Simulation summary

We ran r²SCAN on Hf on Y's site next to interstitial H in cubic Y2O3 (space group Ia-3) (charge 0, on the Y site with 6 O at 2.28 Å, atom: Hf with 6 O at 2.06 to 2.14 Å, part of the defect) and found that its ground-state partial charge on hafnium from Bader analysis is 2.62 e.
We ran rev-vdW-DF2 on the band of the symmetric C-H stretch of CH3 bonded to O (2 modes per cell) at the reacting site after the step O-Hf(OMe)3* + H2S → O-Hf(OMe)2(SH)* + MeOH (earlier: Hf(OMe)4 monomer binds at O-H and loses OMe as MeOH) on hydroxylated α-cristobalite SiO$_2$(101) (single silanols, 4.9 OH/nm²) (1.6 nm² cell) (remark: such values missed their lab check in r2SCAN+rVV10; the product may have lower forms) and found that its ω$_{harm}$ (intensity-weighted mean) is 2910 cm⁻¹.
When an In atom (bonded to 6 O at 2.09 to 2.44 Å) in amorphous In-Zn-O with In:Zn = 2:1 (defect-free, quenched sample 8) is calculated with r²SCAN (remark: such values missed their lab check, which had only other elements; a learned potential made the glass), the quadrupole coupling constant C_Q of ¹¹⁵In is 271 MHz and the electric field gradient asymmetry parameter is 0.24.
When an O atom (bonded to 1 In, 1 Ga and 2 Zn; 3.05 Å from the defect) at an O vacancy with one H 3.0 Å away (charge -1; as H on metal; the missing O was bonded to 1 Ga and 2 Zn; the metals nearest to the vacant site are Ga at 1.6 Å, Zn at 1.7 Å, Zn at 2.0 Å, Zn at 3.0 Å and Zn at 3.2 Å) in amorphous In-Ga-Zn oxide (In:Ga:Zn = 5:1:3) is calculated with HSE06 on r²SCAN geometries (remark: such values missed their lab check; a learned potential made the glass; it may ionize in a larger cell; metals trap two of the electrons, and in HSE06 such forms are almost never as stable as charge +1), the C_Q(¹⁷O) is 2.38 MHz.
When an O atom (bonded to 3 Ga; 3.55 Å from the defect) at an O vacancy holding one H (charge +1; as H on metal; the missing O was bonded to 1 In and 2 Ga; nearest metals Ga at 1.9 Å, In at 2.2 Å, Ga at 2.3 Å, Ga at 3.1 Å and Ga at 3.7 Å) in amorphous In-Ga-O with In:Ga = 1:2 is calculated with LAK on r²SCAN geometries (remark: such values missed their lab check; a learned potential made the glass), the C_Q(¹⁷O) is 3.84 MHz.
When an O atom (bonded to 3 Ga; 2.50 Å from the defect) at an O vacancy holding one H (charge +1; as H on metal; the missing O was bonded to 3 Ga; nearest metals Ga at 1.7 Å, Ga at 1.9 Å, Ga at 2.8 Å, Ga at 2.9 Å and Ga at 3.2 Å) in amorphous Ga2O3 is calculated with LAK on r²SCAN geometries (remark: such values missed their lab check; a learned potential made the glass), the C_Q(¹⁷O) is 5.67 MHz.
When OH on an a-Si$_3$N$_4$ slab with 4.3 F and 4.3 NH groups per nm² (coverage 0.86 per nm², intact) is calculated with ωB97M-V//r²SCAN+rVV10 (remark: not checked against measurements; one small patch, and a learned potential made the glass; the surface is metastable, as it has a lower form; a bond of the surface opens), the ΔE$_{ads}$ (negative means binding) is -2.68 eV.
We ran HSE06-D3(BJ)//r²SCAN+rVV10 on the reaction O-H* + SiMe3(OMe) → O-SiMe3* + MeOH (first ligand exchange) on hydroxylated monoclinic HfO$_2$($\bar{1}$11) surface with terminal and bridging OH densities of 2.3 and 2.3 nm⁻², respectively (1.31 nm² cell) (remark: r2SCAN+rVV10 missed its lab check on barriers; the barrier may be largely the molecule's release from another site; the path ends above the lowest product, and the step's own rise may be far lower; the saddle covers only part of the step) and found that its max(E$_j$ − E$_i$) over all states i and later states j of the reaction path, including the desorbed state is 1.26 eV.
We ran PBEsol on HSE06 geometries on a Si dangling bond (backed by two Si and one Ge) with added F (charge 0; 0.3 Å into the Si0.75Ge0.25 from the interface; nearest its centre are F at 0.8 Å, Si at 0.8 Å and Si at 2.6 Å) in a stack of film of SiO$_2$ on (110) Si$_{0.75}$Ge$_{0.25}$ fully strained to Si (remark: atoms' shifts narrowly missed their lab check; one small model of the interface) and found that its Si 2p ΔBE due to the defect (initial state, single atom, r = 3.9 Å from the defect centre) is -0.02 eV and its Si 2p ΔBE due to the defect (initial state, single atom, r = 4.4 Å from the defect centre) is 0.03 eV.
We ran r²SCAN+rVV10 on HF-treated Al$_2$O$_3$(1$\bar{1}$02) (alpha phase, bare before treatment, 4.1 molecules adsorbed per nm²) (1.22 nm² cell) and found that its Bader charge state (average net charge) of newly added H attached to 1 O is 0.65 e and its mean length of the H-O bonds formed by added H with O coordination number 1 is 0.987 Å.
When a complex of N substituting for O and C substituting for O in monoclinic O$_2$Zr (charge +2, spin 1/2, on the O site with 3 Zr at a mean 2.09 Å and the O site with 3 Zr at a mean 2.09 Å, about C1 symmetry, nucleus: O with 4 Zr at 2.12 to 2.37 Å, 3.53 Å from the atom with the most spin) is calculated with PBEsol on HSE06 geometries, the ¹⁷O A$_{iso}$ is -4.81 MHz, the ¹⁷O dipolar hyperfine coupling T (A∥ = a$_{iso}$ + 2T) is -1.71 MHz, the ¹⁷O quadrupole coupling constant is -0.58 MHz and the ∫(ρ↑ − ρ↓) dV over the atom's Voronoi cell is 0.012 electrons.
When initially bare W(110), after adsorbing 3.5 N per nm² (0.85 nm² cell) is calculated with r²SCAN+rVV10, the mean Bader charge before modification of surface W bonded to 1 N of the added atoms is -0.07 e, the ⟨q$_{Bader}$⟩ after modification, surface W coordinated by 1 added N is 0.36 e, the ⟨d(W–W)⟩ of the intact back bonds before modification for surface W bonded to 1 of the added N atoms is 2.717 Å and the average length of the unbroken W–W back bonds after surface modification, for surface W atoms with 1 added N attached is 2.736 Å.
We ran HSE on a Ge vacancy near the interface of SiO2 on Si0.5Ge0.5(001) strained to Si (6.4 Å into the Si0.5Ge0.5 from interface 1, at a site bonded to 2 Ge + 2 Si, Fermi level at the VBM of Si0.5Ge0.5, against Ge) (remark: one site in one model; not checked against measurements) and found that its formation energy of the defect with charge q = -3 is 5.10 eV.
When Cl on C's site next to Sc on Si's site in 4H-SiC (space group P63mc) (4H polytype, charge -2, on the C site with 4 Si at 1.88 to 1.90 Å and the Si site with 4 C at 1.88 to 1.89 Å, atom: Si with 3 C at 1.85 to 1.86 Å and 3 Si at 2.43 to 2.51 Å, 2.6 Å from the defect) is calculated with PBEsol ΔSCF on r²SCAN geometries (remark: such values missed their lab check; the frozen core may make Si's shifts 10 to 20% too large), the Si 2p core-level shift relative to the same site in the perfect crystal is -1.50 eV and the Si 2p XPS chemical shift vs. the mean of all silicon sites in the defect-free crystal is -1.48 eV.
When an O atom (bonded to 2 In and 1 Zn; 3.61 Å from the defect) at interstitial H (charge +1; as a hydroxyl; nearest metals Zn at 2.4 Å, In at 2.5 Å, Zn at 2.5 Å, Ga at 2.6 Å and Zn at 2.7 Å) in a-In–Ga–Zn–O with cation ratio In:Ga:Zn = 3:2:1 is calculated with r²SCAN (remark: not checked against measurements; a learned potential made the glass; without the cell's charged background, about 0.2 eV higher per unit of positive charge; with the core hole its sign may differ), the initial-state O 1s core-level shift (CLS) from the mean O binding energy in the defect-free film is 0.00 eV and the initial-state O 1s core-level binding energy shift relative to the same atom in the defect-free structure is 0.18 eV.
When the Si–O cleavage of Si(CH$_3$)(OH)$_2$–OSi(OH)$_3$ by the HO$_2$⁻ anion in water, with the O–O bond of the anion intact, as a cluster model of low-k organosilicate (3 further explicit waters, etchant at 1 mol/L, associative path) is calculated with ωB97M-V/C-PCM//B3LYP-D4 (remark: this method missed its lab check), the reactant-complex free energy at 25 °C, referenced to the free reactants is -27.0 kJ/mol, the relative Gibbs energy of TS1 (Si-O formation, 25 °C, separated reactants taken as zero) is 11.9 kJ/mol, the G(adduct intermediate) − G(separated reactants) at 25 °C is 2.4 kJ/mol, the free energy of the second transition state (Si–O bond breaking and hydrogen transfer) with respect to the isolated reactants at 25 °C is 46.1 kJ/mol and the G(product complex) − G(separated reactants) at 25 °C is 1.0 kJ/mol.
We ran optB86b-vdW on r²SCAN geometries on Pt substituting for N in N$_5$Ta$_4$ (space group I4/m, #87) (the lowest of the inequivalent sites, rich limits set by the pure elements or spontaneous vacancies, ignoring other compounds) (remark: not checked against measurements) and found that its solution energy of Pt under Ta-rich conditions, relative to bulk Pt is 1.60 eV and its solution energy of Pt under N-rich conditions, relative to bulk Pt is 3.64 eV.
We ran r²SCAN on a Ga atom (bonded to 4 O; 3.73 Å from the defect) at an O vacancy holding one H (charge +1; as H on metal; the missing O was bonded to 1 Ga and 2 Zn; nearest metals Ga at 1.8 Å, Zn at 1.9 Å, Zn at 2.6 Å, Zn at 3.4 Å and Ga at 3.4 Å) in amorphous Ga-Zn-O with Ga:Zn = 1:2 (remark: such values missed their lab check; a learned potential made the glass; the sign means little, as η is near 1) and found that its gallium-71 quadrupolar coupling C_Q is -10.1 MHz and its electric field gradient asymmetry parameter is 0.92.
We ran ωB97X-D3(BJ) on gas-phase CH$_4$ activation by Pt(CH$_2$CHCH$_2$)$_2$ through oxidative addition to yield PtH(CH$_2$CHCH$_2$)$_2$(CH$_3$) and found that its Pt Hirshfeld charge (first reactant) is 0.27 e, its second reactant's reacting C–H bond length is 1.10 Å, its second-reactant Mayer bond order for the C–H bond that undergoes reaction is 1.00 and its Hirshfeld (stockholder) charge of carbon in the second reactant is -0.17 e.
We ran r²SCAN+rVV10 on the reaction Si-OH + CH3OH → Si-OCH3 + H2O of one molecule with one Si-OH bond in amorphous SiO$_2$ network averaging 1/6 OH group per Si atom (model stoichiometry Si$_{36}$O$_{75}$H$_6$) (at one 1.61 Å bond picked as typical, with the attacked Si bonded to 4 O, and the leaving O to 1 H and 1 Si at an angle of 123° to the bond) (remark: the glass is a bond-switching model) and found that its computed Γ-point band gap of the cell before the molecule is introduced is 6.13 eV, its computed Γ-point electronic gap of the cell in the initial state (molecule in place, not yet reacted) is 5.84 eV, its computed E$_{LUMO}$ − E$_{HOMO}$ at Γ for the TS cell is 5.66 eV and its computed Γ-point band gap of the product supercell is 5.42 eV.
When the reaction MoH2Cp2* → MoHCp2* + H* on Mo(110) precovered with 4.6 H per nm² (1.75 nm² cell) is calculated with r²SCAN+rVV10//rev-vdW-DF2 (remark: the same calculation in rev-vdW-DF2 missed its lab check on clean surfaces' barriers), the transition-state energy relative to that on the clean surface, both referenced to the gas phase is 0.13 eV.
We ran RPBE//rev-vdW-DF2 on Mo(NH$_2$)(PF$_3$)$_5$* → Mo(PF$_3$)$_5$* + NH$_2$* on the Mo/N-terminated β-Mo$_2$N(001) surface (remark: this method puts whole depositions too far uphill) and found that its surface reaction energy ΔE, each adsorbate in its own cell is -0.39 eV.
When a Ga atom (bonded to 5 O; to 4 O without the defect; 3.95 Å from the defect) at an O vacancy (charge +2; the missing O was bonded to 3 Ga; nearest metals Ga at 2.2 Å, Ga at 2.3 Å, Ga at 2.4 Å, Ga at 2.9 Å and Ga at 3.3 Å) in amorphous Ga-Zn-O with Ga:Zn = 5:1 is calculated with r²SCAN (remark: not checked against measurements; a learned potential made the glass; without the cell's charged background, about 0.2 eV higher per unit of positive charge; with the core hole its sign may differ), the initial-state Ga 1s core-level shift (CLS) from the mean Ga binding energy in the defect-free film is 0.47 eV and the initial-state Ga 1s core-level binding energy shift relative to the same atom in the defect-free structure is 0.52 eV.
We ran r²SCAN on HSE06 geometries on a complex of a substitutional N dopant and a substitutional C dopant in Ge (at the measured lattice, charge -2, spin 1/2, about C1 symmetry, nucleus: Ge with 4 Ge at 2.45 to 2.48 Å, 4.32 Å from the atom with the most spin) (remark: probably depends on the cell's size) and found that its ∫(ρ↑ − ρ↓) dV over the atom's Voronoi cell is 0.035 electrons.
When the reaction Ru(tmm)(CO)3(g) + 11 H2O(g) → Ru(s) + 7 CO2(g) + 14 H2(g) (tmm: trimethylenemethane) is calculated with r²SCAN+rVV10//rev-vdW-DF2 (remark: this method missed its lab check, putting depositions too far uphill), the reaction energy (electronic) is 4.73 eV, the reaction Gibbs energy at 200 °C with all gaseous species at partial pressures of 1 bar is -2.12 eV, the reaction Gibbs energy at 300 °C with all gaseous species at partial pressures of 1 bar is -3.04 eV and the reaction Gibbs energy at 400 °C with all gaseous species at partial pressures of 1 bar is -4.00 eV.
We ran DD-r²SCAN on a complex of the O vacancy and Ta substituting for Hf in ordered Hf$_{0.5}$Zr$_{0.5}$O$_2$ (space group Pc, #7) (an ordered alloy, in its lowest form at each charge) (remark: not checked against measurements) and found that its relaxation volume for q = +1, E$_F$ at the VBM is -5.2 Å³, its relaxation volume for q = +1, E$_F$ at the CBM is -3.0 Å³, its sensitivity of the defect formation energy to biaxial tensile strain in the (001) plane, charge state +1, electron chemical potential at the VBM is 58 meV/% and its strain derivative of the defect formation energy under uniaxial tension along [100], charge state +1, Fermi level at the VBM is -6 meV/%.
We ran HSE06 on r²SCAN+rVV10 geometries on a bilayer of GaSe-type Ga2SSe (S-Ga-Ga-Se from the bottom) on HfS2 in AbC AbbA stacking (sites lettered from the bottom, anions in capitals, strained to a common lattice) (remark: not checked against measurements) and found that its E$_{VBM}$ − E$_{vac}$ (top-side vacuum, k at 0.17 of Γ→K) is -6.368 eV, its VBM weight on layer 1 from the bottom is 12 %, its VBM weight on layer 2 from the bottom is 88 %, its conduction band edge at M with respect to the vacuum level above the slab is -4.719 eV, its layer-projected weight of the conduction band minimum (CBM) on layer 1 from the bottom is 99 % and its layer-projected weight of the conduction band minimum (CBM) on layer 2 from the bottom is 1 %.
When the recoil ejection of Ir from the surface of clean (111) surface of iridium (kick 25° from the outward normal at a random open azimuth to the Ir atom, which has 9 Ir-Ir bonds to the surface and is outermost, 0.76 nm² cell at 0 K) is calculated with r²SCAN+rVV10 on r²SCAN geometries (remark: the same calculation in r2SCAN missed its lab check on differences between elements' cohesive energies), the energy cost of removing a neutral iridium atom with all atomic positions fixed is 9.40 eV.
We ran r²SCAN ΔSCF on r²SCAN+rVV10 geometries on a C atom (bonded to 2 H, O and C; one of 3 alike) of intact adsorbed (3-aminopropyl)triethoxysilane on adsorbate-free Cu(111) (coverage 0.67 per nm²) (remark: its lab check passed, but had no case like this) and found that its C 1s binding energy (referenced to the Fermi level, calibrated to one measured line) is 286.22 eV.
We ran DLPNO-CCSD(T)/CBS//B3LYP-D4 plus ωB97M-V/SMD solvation on the reaction HCl + Zn(OH)(SeH)(H$_2$O)$_2$ → ZnCl(OH)(H$_2$O)$_2$ + SeH$_2$ in aqueous solution (undissociated molecules at 1 mol/L in pure water, no explicit solvent) (remark: checked against only a few measurements) and found that its reaction free energy at 25 °C is -40.6 kJ/mol.
When the reaction Rh(C2H4)2(Cp)* + O* → Rh(C2H4)2* + cyclo[CH(O)CHCHCHCH]* on Rh(111) precovered with 5.1 O per nm² (1.57 nm² cell) is calculated with r²SCAN+rVV10//rev-vdW-DF2 (remark: the same calculation in rev-vdW-DF2 missed its lab check on clean surfaces' barriers; only an estimate, as no saddle converged; the slab's lower magnetic state isn't used), the activation energy relative to the separately adsorbed reactants is 1.27 eV.
We ran PBEsol on rescaled r²SCAN geometries on a freestanding NW (wire axis ∥ [110], D = 1.58 nm) of NTi (space group Fm$\bar{3}$m, #225) (62 atoms per repeat, as Ti31N31) (remark: not checked against measurements) and found that its per-atom excess energy E$_{exc}$ vs. bulk (0 K) is 0.426 eV/atom and its (E − E$_{bulk}$)/A at 0 K (A the nominal surface area) is 2.88 J/m^2.